| crystal | system | functional | remark | result |
|---|---|---|---|---|
| atomic N adsorbed on Mo(110) precovered with 10.7 O per nm² | 1.12 nm² cell | rev-vdW-DF2 | the layer rearranges into a higher form than its reference, and a lower one may exist; the layer has a lower arrangement that the search missed | net Bader charge of the adsorbate -1.41 e; change in surface work function after adsorption 0.13 eV; largest harmonic frequency of the adsorbed species 728 cm^-1 |
| star-C4 adsorbed on Si-terminated tetragonal MoSi2(112) | star-C4: three bare carbon atoms around a fourth | rev-vdW-DF2 | the surface itself rearranges | net Bader charge of the adsorbate -4.43 e; work function shift on adsorption at 1 adsorbate per 1.24 nm² 0.05 eV; largest harmonic frequency of the adsorbed species 1248 cm^-1 |
| Ti(NH2)Cl2/TiN(100) with mixed N/Ti termination | - | rev-vdW-DF2 | - | net Bader charge of the adsorbate -0.27 e; work function shift on adsorption at 1 adsorbate per 1.07 nm² 0.34 eV; largest harmonic frequency of the adsorbed species 3433 cm^-1 |
| atomic H adsorbed on Ru(0001) precovered with 2.5 chd per nm² | 1.59 nm² cell, chd: 1,3-cyclohexadiene | rev-vdW-DF2 | - | net Bader charge of the adsorbate -0.27 e; change in surface work function after adsorption 0.02 eV; largest harmonic frequency of the adsorbed species 1142 cm^-1 |
| CHCHCCCHC adsorbate on Ir(211) | - | rev-vdW-DF2 | - | net Bader charge of the adsorbate -0.85 e; work function shift on adsorption at 1 adsorbate per 1.09 nm² -0.68 eV; largest harmonic frequency of the adsorbed species 3025 cm^-1 |
| thiophene adsorbed on bare RuAl(110) | coverage 1.00 per nm², intact | r2SCAN+rVV10 | at best metastable, as a reacted form is lower in r2SCAN+rVV10 | net Bader charge of the adsorbate -1.07 e; Φ(with adsorbate) − Φ(without adsorbate) -0.69 eV |
| Mo(CO)6 on Si(111) whose top Si atoms each carry one H | coverage 0.87 per nm², intact | r2SCAN+rVV10 | - | net Bader charge of the adsorbate -0.03 e; adsorption-induced vacuum level shift -0.03 eV |
| Al(CH2CHCH2)(N(CH3)2) adsorbed on Al/Rh-terminated RhAl(110) | - | rev-vdW-DF2 | - | net Bader charge of the adsorbate 0.50 e; work function shift on adsorption at 1 adsorbate per 1.01 nm² -1.14 eV; largest harmonic frequency of the adsorbed species 3081 cm^-1 |